Calculated properties

r2SCAN+SOC run on Sr2Te3O8 (space group C2/c) finished: spin splitting of the valence band = 0.00 meV, linear spin-splitting coefficient for holes = 0.00 eV Å, conduction-band spin splitting = 0.00 meV, conduction-band spin-splitting constant α = 0.00 eV Å
r2SCAN run on CaAuGa (space group P-6m2) finished: D(EF) = 0.42 per eV per atom